Calculated properties

compound, system, functional, Wiberg bond index of the Si–Si bond to the leaving group, IAO-derived charge of the silicon center [e], intrinsic atomic orbital (IAO) charge of the departing silicon [e], WBI of the forming Si–O bond
first transition state in the aqueous oxidation of the Si-Si bond of SiH(SiH3)(OH)-SiH3 (a cluster model of silicon) by H2O2 with NH3, "3 further explicit waters, etchant at 1 mol/L, its parts already together, multistep oxidation; at this point: Si-O forms and H transfer", ωB97M-V/SMD//B3LYP-D4, 0.96, 0.69, 0.35, 0.09